## MoAs2 in Cmc21, neutral As monovacancy (V_As) (5-fold site), supercell size: 36 atoms, chemical potential limit: As-rich
DFT-LDA results
remark: doubtful: it includes the strain energy of another functional's geometry
defect formation energy: 3.32 eV

## Mg9LaRh3 in P-1, neutral Mg vacancy (next to 1 La, 6 Mg and 3 Rh), 26-atom cell, from the pure elements
r2SCAN meta-GGA results
defect formation energy: 0.85 eV